formula & space group & case & functional & remark & result \\
\hline
SiO$_{2}$(101) (α-cristobalite, 4.9 single silanols/nm²) & - & band of the bend of OH bonded to Al and Hf (one mode per cell) at the reacting site after the step Hf-O-H* + AlMe3 → Hf-O-AlMe2* + CH4 (earlier: HfCl4 binds at O-H and loses Cl as HCl, then H2O replaces the grafted group's Cl with OH, releasing HCl (three times)), 1.6 nm² per periodic cell & rev-vdW-DF2 & such values missed their lab check in r2SCAN+rVV10; the product may have lower forms & harmonic normal-mode frequency 773 cm-1 \\
H/Si(100)-(2×1) at 1 ML coverage (one H on each dimerized Si) & - & band of the antisymmetric deformation of CH3 bonded to C (mixed with the antisymmetric deformation of CH3 bonded to O; 4 modes per cell) at the reacting site after the step Si-H* + Hf(MeCp)2Me(OMe) → Si-Hf(MeCp)2(OMe)* + CH4, 1.2 nm² per periodic cell & r2SCAN+rVV10 & the product may have lower forms & intensity-weighted mean harmonic frequency 1484 cm-1; ν̃_harm with H replaced by ²H 1059 cm-1 \\
polar orthorhombic HfO$_{2}$ & Pca2$_{1}$ & vacancy–carbon complex ($\mathrm{V_{O}}$–$\mathrm{C_{O}}$), charge -2, at a 4-fold site of O, C1 symmetry, local vibrational mode: the only one & PBEsol at r2SCAN's lattice & its lab check passed, but had no case like this; may lie within the host's longitudinal optical band & mode frequency (harmonic) 811 cm-1 \\